We ran r2SCAN on Ba₄Sr₃Ca₄ [C2/m, no. 12] and found that its C44 is 7.5 GPa, its C55 is 5.5 GPa, its C66 is 10.2 GPa, its C15 is -4.8 GPa, its C25 is 4.6 GPa and its C35 is -0.6 GPa. When calcium tetrafluoroborate [C2/m, no. 12] is calculated with r2SCAN, the Pugh ratio (K/G) is 1.05, the speed of longitudinal sound waves is 3.35 km/s, the transverse speed of sound is 2.17 km/s, the average speed of sound is 2.38 km/s, the Debye temperature is 303 K and the minimum phonon thermal conductivity is 0.78 W m⁻¹ K⁻¹. When Ca₂AgSb₂ [C2/m, no. 12] is calculated with HSE06, the computed band gap with SOC is 0.00 eV. We ran r2SCAN+U+rVV10 on Fr₂WOCl₅ [I4mm, no. 107] and found that its magnetic moment per atom is 0.00 μB/atom. When YMg5Pt [Cmcm] is calculated with r2SCAN, the interband imaginary permittivity ε″ at 0.5 eV is 93, the interband imaginary permittivity ε″ at 0.75 eV is 84, the interband imaginary permittivity ε″ at 1 eV is 59, the interband imaginary permittivity ε″ at 1.25 eV is 39, the interband imaginary permittivity ε″ at 1.5 eV is 26 and the interband imaginary permittivity ε″ at 2 eV is 15. When C₅H₆ClN₃O₂ [P-1, no. 2] is calculated with r2SCAN+rVV10, the shear modulus is 7.9 GPa, the tensile modulus is 20.3 GPa, the Poisson's ratio is 0.28, the volumetric mass density is 1.74 g/cc, the modulus of hydrostatic compression is 14.7 GPa and the Ranganathan–Ostoja-Starzewski anisotropy index is 3.9. We ran r2SCAN+rVV10 on La₂IrBr [R-3m, no. 166] and found that its atomic volume is 29.4 A^3/atom. When SrRu₂B₂ [I4/mmm, no. 139] is calculated with r2SCAN, the PDOS(EF) of strontium 4d orbitals per eV per atom of Sr is 0.29, the PDOS(EF) of ruthenium 4d orbitals per eV per atom of Ru is 0.69 and the PDOS(EF) of boron 2p orbitals per eV per atom of B is 0.11. When Na₃MnTi₂S₆ [P-1, no. 2] is calculated with r2SCAN, the mh* along [110] is 0.94 mₑ and the effective hole mass 9° away from the [1−10] direction is 17 mₑ. When Na₂BaSnS₄ [I-42m, no. 121] is calculated with r2SCAN+rVV10, the energy above hull (E_hull) is 13 meV/atom, the cohesive energy of the solid is 3.94 eV atom⁻¹, the volumetric mass density is 3.42 g/cc and the formation energy per atom including spin-orbit coupling is -1.403 eV atom⁻¹. Experimentally, Na2BaSnS4 (tetragonal, I-42d) has a density of 3.498 g/cm³ (single crystal, calculated from X-ray cell). When C₁₉H₁₅NO₂ [P-1, no. 2] is calculated with r2SCAN+rVV10, the average electron effective mass is 4.50 mₑ. We ran r2SCAN with spin–orbit coupling on Ag₂CdP₂S₆ [C2/c, no. 15] and found that its valence-band spin splitting Δv is 0.00 meV, its valence-band spin-splitting constant is 0.00 eV Å, its magnitude of the conduction-band spin splitting is 0.00 meV and its conduction-band spin-splitting coefficient α is 0.00 eV Å. We ran r2SCAN on K(F2)2(HF2) [C2/m] and found that its NN H–F separation is 1.14 Å, its F–F nearest-neighbor distance is 1.44 Å and its NN K–F separation is 2.60 Å. We ran r2SCAN on the 119Sn Mössbauer spectrum of Sc₂Co₅SnSi₂ [P4/mbm, no. 127] and found that its chemical isomer shift of tin relative to SnO₂ or CaSnO₃ is 1.39 mm/s, its Sn Mössbauer ΔEQ is -0.73 mm/s, its principal EFG component Vzz at the Sn site is 8.80 ×10²¹ V/m² and its Sn-site field-gradient asymmetry parameter is 0.00. When La₃HfP₅ [P6₃/mcm, no. 193] is calculated with r2SCAN, the bare conduction-electron plasma energy Ep is 3.44 eV, the lowest unscreened intraband plasma energy over electric-field directions is 2.01 eV, the first (lowest) plasmon energy is 15.26 eV, the solar absorptance αs (opaque) is 56 %, the luminous transmittance T_lum for a 10 nm thin film is 30 % and the hyperbolic bandwidth is 0.22 eV. When HfTiCAs [P-3m1, no. 164] is calculated with r2SCAN, the formation enthalpy is -1.03 eV atom⁻¹.